Simulation summary

crystal & symmetry & functional & result \\
\hline
NbCr$_4$Sn & No. 216 & r²SCAN & unscreened plasma frequency 4.38 eV; v$_F$,rms 4.30 ×10⁵ m/s; figure of merit ρ$_{0λ}$ 11.2 ×10⁻¹⁶ Ω m² \\
Sc$_6$Ag$_2$Al & No. 71 & r²SCAN & unscreened plasma frequency 1.80 eV; v$_F$,rms 1.86 ×10⁵ m/s; figure of merit ρ$_{0λ}$ 31.4 ×10⁻¹⁶ Ω m²; min. plasma freq. 1.72 eV; maximum plasma energy ħω_p 1.89 eV; best-axis ρλ 30.5 ×10⁻¹⁶ Ω m² \\